Calculated properties

Formula & Space group & Theory & Result \\
\hline
barium calcium magnesium phosphide (BaCaMgP$_2$) & No. 36 & DFT-r2SCAN & lattice contribution to the thermal conductivity along a at 300 K (Boltzmann transport, r2SCAN functional) 3.61 W/(m K); r2SCAN lattice thermal conductivity κ$_L$ in the b direction at 300 K from the phonon Boltzmann equation 2.04 W/(m K); lattice contribution to the c-axis thermal conductivity at 300 K from Boltzmann transport theory at the r2SCAN level 2.59 W/(m K); phonon mean free path at 50% cumulative lattice thermal conductivity at 300 K (BTE, r2SCAN) 33.7 nm; average LTC at 300 K excluding isotope scattering, from r2SCAN Boltzmann transport calculations 2.78 W/(m K); four-phonon (4ph) share of scattering among the phonons responsible for heat transport at 300 K from the Peierls–Boltzmann equation in r2SCAN 5.7 % \\
2H-WSe2 & P63/mmc & DFT-HSE06 & minimum direct CB1–CB2 splitting near the CBM (HSE06, up to 5 eV) 0.69 eV \\
lithium molybdenum oxide (Li$_5$MoO$_5$) & No. 12 & r²SCAN+DMFT at 600 K with no U on the anions & optical spectral weight ratio SW_DMFT/SW_band (0.5 eV cutoff) 78 %; visible light transmittance of a 10 nm film (DMFT) 95.4 %; solar absorptance α$_s$ of the smooth metallic surface (DMFT) 78 %; α(633 nm) from DMFT 1.5 per μm; DMFT-calculated reflectivity R at λ = 633 nm 9 %; E$_g$ from paramagnetic DMFT optics 0.0 eV \\
lutetium aluminum oxide (LuAlO$_3$) & No. 62 & DFT-r2SCAN & electron DOS mass 0.73 m_0; hole density-of-states effective mass 4.13 m_0; minimum interband spacing to the next-higher band over near-edge electron states 0.18 eV; electron effective mass in the lightest direction 0.74 m_0; largest principal value of the conduction-band effective mass tensor 0.81 m_0; energy separation between the CBM and the opposite-spin conduction band edge 0.00 eV \\